Crystal, Symmetry, lab value, Method, Result
Ruddlesden-Popper Rb₃Cd₂Cl₇, -, -, r²SCAN, high-frequency dielectric constant ε∞ 2.82
rubidium mercury telluride (Rb₂HgTe₂), No. 72, -, r²SCAN, high-frequency dielectric constant ε∞ 4.99
MgAl2S4, Pnma, -, r²SCAN, high-frequency dielectric constant ε∞ 4.97; frequency of the softest optical mode at the Brillouin-zone center 71 cm-1; highest zone-centre vibrational frequency including the LO shift 541 cm-1; mean polar phonon frequency 288 cm-1
sodium lithium bromide (NaLi₂Br₃), No. 36, -, r²SCAN, high-frequency dielectric constant ε∞ 2.51; frequency of the softest optical mode at the Brillouin-zone center 40 cm-1; highest zone-centre vibrational frequency including the LO shift 363 cm-1; mean polar phonon frequency 177 cm-1
Ba4OCl6, P63mc, -, r²SCAN, high-frequency dielectric constant ε∞ 3.00
rock-salt CuCl, -, "CuCl (γ, F-43m): electronic permittivity 3.61 (298 K)", r²SCAN, high-frequency dielectric constant ε∞ 5.88; minimum optical vibrational frequency 43 cm-1; highest zone-centre vibrational frequency including the LO shift 153 cm-1; frequency of Cu vibrating in phase with its periodic images 57 cm-1
bismuth indium molybdenum oxide (BiInMoO₆), No. 29, -, r²SCAN, high-frequency dielectric constant ε∞ 5.38; frequency of the softest optical mode at the Brillouin-zone center 43 cm-1; highest zone-centre vibrational frequency including the LO shift 915 cm-1; mean polar phonon frequency 97 cm-1
AuOCl, No. 14, -, r²SCAN, high-frequency dielectric constant ε∞ 6.68
FeP4, P21/c, -, r²SCAN, high-frequency dielectric constant ε∞ 17.37; minimum optical vibrational frequency 176 cm-1; highest zone-centre vibrational frequency including the LO shift 529 cm-1; largest principal refractive index 4.27; mean Born dynamical charge on Fe -4.73 e
NaLuF4, P21/c, -, r²SCAN, high-frequency dielectric constant ε∞ 2.01; frequency of the softest optical mode at the Brillouin-zone center 48 cm-1; highest zone-centre vibrational frequency including the LO shift 540 cm-1
RbNbMoO6, Cc, -, r²SCAN, high-frequency dielectric constant ε∞ 4.41; minimum optical vibrational frequency 47 cm-1; highest zone-centre vibrational frequency including the LO shift 956 cm-1; largest principal refractive index 2.15; largest principal value of Z*(Mo) 9.51 e
Rb3TlF6, I4/mmm, -, r²SCAN, high-frequency dielectric constant ε∞ 2.05; frequency of the softest optical mode at the Brillouin-zone center -119 cm-1; highest zone-centre vibrational frequency including the LO shift 494 cm-1